We ran r2SCAN on monoclinic ordered Zr$_{0.25}$Hf$_{0.25}$Ti$_{0.5}$N (space group C2/m) (remark: doubtful: it includes the strain energy of another functional's geometry) and found that its ΔH$_{f}$ is -1.94 eV per atom.
When an isolated sheet of MoW$_{2}$S$_{4}$Se$_{2}$ is calculated with revTPSS, the ΔH$_{f}$ is -0.78 eV per atom.
We ran PET-OMAD-S (machine-learned potential) on a sheet of CdBrI (space group P3m1) (1 layer) (remark: doubtful: it includes the strain energy of another functional's geometry) and found that its ΔH$_{f}$ is -0.83 eV per atom.
We ran PBE on tetragonal Nb$_{5}$SbO$_{6}$ (space group I4/mmm) (remark: doubtful: it includes the strain energy of another functional's geometry) and found that its ΔH$_{f}$ is -1.75 eV per atom.
We ran PBEsol on monoclinic Sn$_{2}$PbBaS$_{4}$ (space group C2/m) and found that its ΔH$_{f}$ is -0.88 eV per atom.
When MgZnCd4Te6 (space group Cm) is calculated with PBEsol, the ΔH$_{f}$ is -0.45 eV per atom.
We ran PBE+D3(BJ) on Ge2P2Te (space group P-3m1) and found that its ΔH$_{f}$ is 0.10 eV per atom.
When orthorhombic ordered Ge$_{0.7}$Sn$_{0.1}$Si$_{0.2}$ (space group Imm2) is calculated with PET-OMat-S (machine-learned potential), the ΔH$_{f}$ is 0.04 eV per atom.